Calculations on an unsupported (111) nanosheet comprising 5 cationic layers of orthorhombic Pca21-Hf0.5Zr0.5O2 (P ∥ c, alternating Hf/Zr planes, 1×2 cell, 1 OH⁻ (+ face) and 1 H⁺ (− face) adsorbed per 91 Å²) with one-shot HSE06 on r2SCAN+rVV10 orbitals and geometries (remark: not checked against measurements; sensitive to the arrangement of H; the k-mesh can miss a band edge) yield an ionisation energy (polarization's positive face) of 6.72 eV, an ionisation energy (polarization's negative face) of 7.44 eV, an electron affinity (polarization's positive face) of 1.97 eV, an electron affinity (polarization's negative face) of 2.68 eV and a computed band gap (counting any surface states) of 4.75 eV.
With one-shot HSE06 on r2SCAN+rVV10 orbitals and geometries, we obtain for a free-standing (010) film of 6 cation layers cut from polar orthorhombic (Pca21) HfO2 (polar axis c, with 1 × (O replaced by NH) on each face per 26 Å² cell) (remark: this method missed its lab check; sensitive to the arrangement of H; the k-mesh can miss a band edge) an ionisation energy (from the bulk band edge, mean of both faces) of 7.77 eV.
With one-shot HSE06 on r2SCAN+rVV10 orbitals and geometries, we obtain for an unsupported (100) nanosheet comprising 3 cationic layers of antipolar Pbca-ZrO2 (indices in the a, b, c = 10.1, 5.3, 5.1 Å setting, adsorbate-free) (remark: not checked against measurements; it may have no barrier to the lower form; only metastable; the k-mesh can miss a band edge) an ionisation energy (face with the higher vacuum level) of 8.10 eV, an ionisation energy (face with the lower vacuum level) of 7.76 eV, an electron affinity (face with the higher vacuum level) of 3.20 eV, an electron affinity (face with the lower vacuum level) of 2.86 eV and a computed band gap (counting any surface states) of 4.90 eV.